Calculated properties

HSE06 ΔSCF on r²SCAN+rVV10 geometries gives a C atom (in C2H8GaHfO3; bonded to 3 H and Ga; one of 2 alike) of the adsorbed product of the step Hf-O-H* + GaMe3 → Hf-O-GaMe2* + CH4 (earlier: HfCl4 binds at O-H and loses Cl as HCl, then H2O replaces the grafted group's Cl with OH, releasing HCl (three times)) on α-cristobalite SiO2(101) with 4.9 Q³ silanols/nm² (surface coverage 0.61 nm⁻²) (remark: its lab check passed, but had no case like this; the product may have lower forms) a BE(C 1s) relative to E_vac of the surface prior to adsorption (single-line experimental calibration) of 289.26 eV.